DFT results

When P substituting for Al at the Σ5 (210)[001] symmetric tilt grain boundary in CsCl-type NiAl (2.73 solute atoms per nm²) is calculated with DFT (r2SCAN), the shortest P–Ni interatomic distance is 2.25 Å, the shortest P–Al interatomic distance is 2.80 Å, the phosphorus solute charge by Bader partitioning is -0.60 e and the change in grain boundary normal expansion with respect to the clean boundary is -0.06 Å.